Computed values

According to DFT (PBEsol), C at a vacancy of Au near Au on Al's site in AuAl2 (space group Fm-3m) (remark: not checked against measurements) has an E_f − E_f(C_Al) of -1.75 eV.